r2SCAN+rVV10 run on 2×1 reconstructed (001) surface of 3C-SiC covered with H, neutral N atom on Si's site, 1.52 nm² supercell finished: mean length of the N atom's bonds to the host (in the top atomic layer, without that site's H) = 1.66 Å